Hf$_2$SSe$_2$Te (Cm, monoclinic) | PBE+D3(BJ) | a: 14.09 Å | b lattice parameter: 3.719 Å | cell parameter along the c axis: 6.451 Å | density ρ: 7.447 g/cm^3 | ⟨d$_{NN}$⟩: 2.636 Å | cell angle beta (conventional cell): 117.1 deg
Cd3SeTe2 (P3m1), As substituting for Se (site 2 of 2), 1 in 6 | r²SCAN | a: 4.516 Å | cell parameter along the c axis: 22.41 Å | avg. dopant–NN distance (4 neighbors): 2.610 Å | relative variation of the volume per atom: -0.318 %
Ge$_2$PbSi (P1, triclinic) | r²SCAN | a: 4.159 Å | b lattice parameter: 7.218 Å | cell parameter along the c axis: 7.321 Å
O$_9$Pb$_3$Ti$_2$Zr (Pmm2, orthorhombic), Sb dopant on a Pb site (Sb$_{\mathrm{Pb}}$) (site 2 of 2), substituted fraction x = 1/6 | GGA-PBEsol | a: 3.976 Å | b lattice parameter: 11.89 Å | cell parameter along the c axis: 4.167 Å | avg. dopant–NN distance (8 neighbors): 2.547 Å | relative variation of the volume per atom: -1.210 %